DFT-PBEsol run on CaZnIn in P-62m, (10-10) surface, 18.8 Å film finished: workfunction = 3.06 eV
TASK run on HC2N3 in Cmc21, (110) surface, 11.6 Å film finished: electron affinity (EA) = 2.92 eV
r²SCAN+rVV10 run on tetragonal Al₄NiLa₂Ge₂(100) in I4/mmm, 4.2 Å thick finished: workfunction = 3.71 eV
DFT-PBEsol run on rhombohedral DyRbO₂(112̄0) in R3̄m, 3.5 Å thick finished: electron affinity (EA) = 2.00 eV
DFT-PBEsol run on TiCo5Al4 in P4/mmm, (101) surface, 8.4 Å film finished: mean nearest-neighbor separation = 2.393 Å, separation of the film's two opposite outermost atomic planes = 7.648 Å, shortest interatomic distance = 2.290 Å
DFT (r2SCAN) run on Ti2Ir2CoCuAl2 in P-4m2, neutral Cu vacancy, 32-atom cell finished: DOS within ~0.4 eV of E_F = 0.489 states/eV per atom, spin polarization near the Fermi level = 32.71 %, net spin magnetic moment per cell = 5.138 μ_B, largest single-site spin moment (m_max) = 1.448 μ_B
DFT-PBEsol run on orthorhombic ordered Mg₂.₅Zn₀.₅Ag in Pbam, neutral vacant Mg site (VMg) (next to 4 Ag, 8 Mg and 2 Zn), 32-atom host supercell finished: DOS within ~0.4 eV of E_F = 0.308 states/eV per atom
hybrid DFT (HSE06) run on monoclinic TlCsF₂(001) in C2/m, 5.4 Å thick finished: electron affinity (EA) = 1.45 eV
DFT-PBEsol run on TaPd2 in Immm, (010) surface, 7.7 Å film finished: DOS within ~0.2 eV of E_F = 0.794 states/eV per atom
hybrid DFT (HSE06) run on LiYS2 in I41/amd, (100) surface, 10.8 Å film finished: calculated band gap = 3.08 eV
DFT-PBEsol run on orthorhombic SnAl₂O₅ in Cmcm, neutral vacant Al site (VAl), 48-atom host supercell (remark: doubtful) finished: calculated largest energy gap near the Fermi level = 2.615 eV
SG4 run on tetragonal ThAsS(101) in P4/nmm, 14.3 Å thick (remark: doubtful: it includes the strain energy of another functional's geometry) finished: surface energy σ = 1.02 J m⁻²
PET-OMat-S (machine-learned potential) run on tetragonal ZnIr₂Cr in P4/mmm (remark: without LO-TO splitting) finished: highest-frequency Γ mode without LO–TO splitting = 277 cm^-1
MACE-MPA-0 (machine-learned potential) run on cubic PdBaSi(001) in P2₁3, 6.6 Å thick finished: surface energy σ = 0.79 J m⁻²
rVV10 run on PbMn2I6 in C2/m, sheet, 1 layer finished: largest single-site spin moment (m_max) = 4.534 μ_B
DFT (r2SCAN) run on orthorhombic Ag₁₄NiCo in Cmmm finished: net magnetization = 0.12 μB per atom